Computed values

Hg2Mo2O7 [P-1]
functional: r²SCAN
density ρ: 6.74 g/cm3
decomposition energy ΔE$_d$ (compound minus competing phases): 41 meV/atom
atomisation energy per atom: 4.51 eV per atom

LiBa$_3$CeMgCd$_4$As$_7$ [R3m, no. 160]
functional: r²SCAN
density ρ: 5.62 g/cm3
decomposition energy ΔE$_d$ (compound minus competing phases): 16 meV/atom
atomisation energy per atom: 3.21 eV per atom

Heusler YbPd$_2$Pb
functional: r²SCAN
density ρ: 12.42 g/cm3
decomposition energy ΔE$_d$ (compound minus competing phases): 0 meV/atom
atomisation energy per atom: 3.92 eV per atom
density of states at the Fermi level: 1.48 per eV per atom

Sr$_2$NdO$_3$ [Immm, no. 71]
functional: r²SCAN+rVV10
density ρ: 6.20 g/cm3
decomposition energy ΔE$_d$ (compound minus competing phases): 54 meV/atom
density of states at the Fermi level: 0.24 per eV per atom

NaTlCl$_2$ [R-3m, no. 166]
functional: r²SCAN+rVV10
density ρ: 4.69 g/cm3
decomposition energy ΔE$_d$ (compound minus competing phases): 34 meV/atom
atomisation energy per atom: 3.17 eV per atom

NdCoC2 [Amm2]
functional: r²SCAN
density ρ: 7.26 g/cm3
decomposition energy ΔE$_d$ (compound minus competing phases): 19 meV/atom
density of states at the Fermi level: 0.34 per eV per atom

alpha-cobalt sulfate
functional: r²SCAN+U
density ρ: 3.84 g/cm3
lab value: density = 3.86 g/cm³ (α, 298 K, crystallographic)

TiTaN$_3$ [R-3, no. 148]
functional: r²SCAN
density ρ: 8.16 g/cm3
decomposition energy ΔE$_d$ (compound minus competing phases): 145 meV/atom
atomisation energy per atom: 6.73 eV per atom

Ti$_6$OsTe$_2$ [P-62m, no. 189]
functional: r²SCAN+rVV10
density ρ: 7.60 g/cm3
decomposition energy ΔE$_d$ (compound minus competing phases): 109 meV/atom
atomisation energy per atom: 5.24 eV per atom
density of states at the Fermi level: 0.85 per eV per atom

Pd5TlTe [P4/mmm]
functional: r²SCAN+rVV10
density ρ: 11.56 g/cm3
atomisation energy per atom: 4.07 eV per atom
density of states at the Fermi level: 0.435 per eV per atom

Sr16Cu8O23 [P-1]
functional: r²SCAN+U
density ρ: 5.43 g/cm3
decomposition energy ΔE$_d$ (compound minus competing phases): 13 meV/atom

Hf$_6$WO$_6$N$_6$ [R-3, no. 148]
functional: r²SCAN
density ρ: 10.76 g/cm3
decomposition energy ΔE$_d$ (compound minus competing phases): 73 meV/atom
atomisation energy per atom: 7.36 eV per atom

ordered In$_{0.75}$Ga$_{0.25}$Se$_{0.25}$S$_{0.75}$ [Pm, no. 6]
functional: r²SCAN+rVV10
density ρ: 5.17 g/cm3
decomposition energy ΔE$_d$ (compound minus competing phases): 41 meV/atom
atomisation energy per atom: 3.53 eV per atom

TlCuCd$_2$Sb$_2$Se$_4$S$_2$ [I-42m, no. 121]
functional: r²SCAN
density ρ: 5.61 g/cm3
decomposition energy ΔE$_d$ (compound minus competing phases): 28 meV/atom
atomisation energy per atom: 2.91 eV per atom

Ca5Al2Sb6 [Pbam]
functional: r²SCAN
density ρ: 4.29 g/cm3
decomposition energy ΔE$_d$ (compound minus competing phases): -17 meV/atom
atomisation energy per atom: 3.48 eV per atom
lab value: density = 4.26 g/cm³ (Ca5Ga2As6 type, single crystal, directly measured density, not X-ray)

AlSi7C8 [F-43m]
functional: r²SCAN
density ρ: 3.14 g/cm3
decomposition energy ΔE$_d$ (compound minus competing phases): 102 meV/atom
atomisation energy per atom: 6.26 eV per atom
density of states at the Fermi level: 0.30 per eV per atom

RuZn$_5$ [Immm, no. 71]
functional: r²SCAN
density ρ: 8.71 g/cm3
decomposition energy ΔE$_d$ (compound minus competing phases): 29 meV/atom
atomisation energy per atom: 2.40 eV per atom
density of states at the Fermi level: 0.31 per eV per atom

HfTiO4 [P2/c]
functional: r²SCAN
density ρ: 7.67 g/cm3
decomposition energy ΔE$_d$ (compound minus competing phases): 17 meV/atom
atomisation energy per atom: 7.28 eV per atom
lab value: HfTiO4 (Pbcn): density = 7.21 g/cm³

Hf$_3$Ta$_7$C$_6$ [Pm, no. 6]
functional: r²SCAN
density ρ: 14.22 g/cm3
decomposition energy ΔE$_d$ (compound minus competing phases): 23 meV/atom
atomisation energy per atom: 8.32 eV per atom
density of states at the Fermi level: 0.16 per eV per atom

magnesium arsenide [Ia-3, no. 206]
functional: r²SCAN+rVV10
density ρ: 3.16 g/cm3
decomposition energy ΔE$_d$ (compound minus competing phases): -205 meV/atom
atomisation energy per atom: 3.09 eV per atom
lab value: density = 3.148 g/cm³ (cubic, 298 K)

ZrTa$_3$NbN$_6$ [P6$_3$22, no. 182]
functional: r²SCAN
density ρ: 10.79 g/cm3
decomposition energy ΔE$_d$ (compound minus competing phases): 11 meV/atom
atomisation energy per atom: 7.33 eV per atom
density of states at the Fermi level: 0.07 per eV per atom

YTh$_3$Si$_8$ [P-4m2, no. 115]
functional: GGA-PBEsol
density ρ: 7.11 g/cm3
decomposition energy ΔE$_d$ (compound minus competing phases): 24 meV/atom
density of states at the Fermi level: 0.62 per eV per atom

ordered HgSb$_{0.5}$AsP$_{0.5}$ [P2$_1$, no. 4]
functional: r²SCAN
density ρ: 6.88 g/cm3
decomposition energy ΔE$_d$ (compound minus competing phases): 58 meV/atom
atomisation energy per atom: 2.04 eV per atom

LiWSbO$_6$ [Pbcn, no. 60]
functional: r²SCAN
density ρ: 6.81 g/cm3
decomposition energy ΔE$_d$ (compound minus competing phases): 59 meV/atom
atomisation energy per atom: 5.21 eV per atom